Computed values

r2SCAN predicts that CuSbAs₂ [I4̄2d, No. 122] (remark: without LO-TO splitting) has a highest optical phonon frequency at Γ of 230 cm-1.

HSE06 gives PbGeSi₆ [R3m, No. 160] (remark: doubtful: it includes the strain energy of another functional's geometry) an enthalpy of formation of 0.17 eV atom⁻¹.